Calculated properties

* a-InGaZnO (In:Ga:Zn = 4:2:3), Zn atom (bonded to 4 O; 3.63 Å from the defect) at interstitial H (charge -1; as H on metal; nearest metals Zn at 1.7 Å, In at 2.0 Å, Zn at 2.4 Å, Ga at 3.2 Å and In at 3.2 Å): r2SCAN (remark: such values missed their lab check; a learned potential made the glass; usually not the lowest form at this charge) quadrupole coupling C_Q of ⁶⁷Zn 21.2 MHz, field-gradient asymmetry η 0.75